Computed values

Within GGA-PBE, La3Zn2Ag (P-3m1) (remark: doubtful: it includes the strain energy of another functional's geometry) is found to have a mixing enthalpy with respect to Pm-3m LaZn and Pm-3m LaAg of 11.76 meV per atom.